Simulation summary

compound; space group; case; functional; remark; result
Y2NiSi2; C2/m, No. 12; (001) facet, thickness t = 8.8 Å; DFT-r2SCAN; -; surface energy 1.23 J m-2
Zr6InAl; Pm-3, No. 200; neutral In vacancy defect (Vac_In), supercell of 32 atoms; DFT-PBEsol; -; density of electronic states g(E) within roughly 0.4 eV on either side of the Fermi level 1.144 states/eV per atom
TiTa2Nb6; C2/m, No. 12; (001) facet, thickness t = 15.1 Å; DFT-HSE06; -; electron work function 3.88 eV
Mn2AsSb; P-6m2, No. 187; (11-20) facet, thickness t = 7.5 Å; DFT-PBEsol; -; magnetic moment 1.51 μ_B/atom
β-Na2ThF6; -; neutral H in an interstitial position (H_i), pure-element reservoirs, 27-atom supercell; DFT-PBEsol; -; formation enthalpy 3.32 eV
TlMnAlF6; P312; -; DFT-HSE06; -; "unit cell dimension a 5.366 Å; lattice parameter c 6.037 Å"
ThSb; -; thin film exposing the (110) face, roughly 11 Å in thickness, outermost Th sites occupied by Ce; DFT-PBEsol; -; "density of electronic states g(E) within roughly 0.2 eV on either side of the Fermi level 2.384 states/eV per atom; near-EF spin polarization 67.05 %; maximum spin magnetic moment on a single atom 0.835 Bohr magnetons"
Sr3CuPtO6; C2/c, No. 15; Cr dopant on a Pt site (Cr_Pt), 1 out of 4; DFT-PBEsol; not the ground state; ΔE_sub -3.50 eV
CePt2; Fd-3m; Co substituting for Pt, 1 in 16; DFT-PBEsol; -; "unit cell dimension a 7.608 Å; average bond length at the dopant site (6 nearest neighbors) 2.615 Å; per-atom volume change ΔV/V0 -1.438 %"
CoSe2; Fd-3m, No. 227; (001) facet, thickness t = 4.8 Å; PET-OMat-S (machine-learned potential); -; surface energy 0.24 J m-2
TiCo4Cu; F-43m, No. 216; neutral Co-on-Ti antisite defect (Co_Ti), supercell of 24 atoms; r2SCAN+rVV10; doubtful; "density of electronic states g(E) within roughly 0.4 eV on either side of the Fermi level 0.894 states/eV per atom; near-EF spin polarization -57.56 %; total magnetization of the cell 26.06 Bohr magnetons; maximum spin magnetic moment on a single atom 2.065 Bohr magnetons"
MgAg2I4; I-42m; -; PBEsol+D3(BJ); -; mean atomic volume 33.5 Å3/atom
Ca2GaAl; Cmcm, No. 63; -; DFT-r2SCAN; -; "unit cell dimension a 9.267 Å; unit-cell edge length b 7.653 Å; lattice parameter c 5.545 Å"
Ta2Nb2As5P3; Cm, No. 8; -; DFT-r2SCAN; -; "unit cell dimension a 9.199 Å; unit-cell edge length b 3.375 Å; lattice parameter c 13.47 Å"
Sc2Ti2BiSb; I4mm, No. 107; neutral Sc-on-Bi antisite defect (Sc_Bi), supercell of 30 atoms; r2SCAN+rVV10; -; density of electronic states g(E) within roughly 0.4 eV on either side of the Fermi level 1.076 states/eV per atom
Sr2AgZn; P4/mmm, No. 123; (110) facet, thickness t = 8.2 Å; HSE12; doubtful; density of electronic states g(E) within roughly 0.2 eV on either side of the Fermi level 0.582 states/eV per atom
Ti3Mo3Ge2Si; P-62m; (10-10) surface, 12.0 Å film; DFT (LDA); -; electron work function 4.44 eV
Sc2Pd3Sn2; R3m, No. 160; (11-20) facet, thickness t = 11.3 Å; DFT (LDA); -; density of electronic states g(E) within roughly 0.2 eV on either side of the Fermi level 0.681 states/eV per atom
RbAu2PSe4; I222, No. 23; -; PET-OMAD-S (machine-learned potential); -; incompressibility 19 GPa
Ni2Si; P4/nmm; (100) surface, 11.9 Å film; MS1; -; density of electronic states g(E) within roughly 0.2 eV on either side of the Fermi level 0.350 states/eV per atom
AgSO4; I-4, No. 82; (100) facet, thickness t = 8.8 Å; DFT-r2SCAN; -; surface energy 0.22 J m-2
Pb3HfZr2O9; P3m1, No. 156; Bi dopant on a Pb site (Bi_Pb) (site 3 of 3), 1 out of 9; DFT-r2SCAN; -; "unit cell dimension a 5.896 Å; lattice parameter c 7.293 Å; average bond length at the dopant site (3 nearest neighbors) 2.231 Å; per-atom volume change ΔV/V0 0.097 %"
LaYAuSi3; Fmmm; Zn substituting for Au, 1 in 4; vdW-DF-C09; doubtful: it includes the strain energy of another functional's geometry; ΔE_sub 0.88 eV
Mg6InBi5; P-1, No. 2; (010) facet, thickness t = 6.5 Å; DFT-PBEsol; -; electron work function 4.06 eV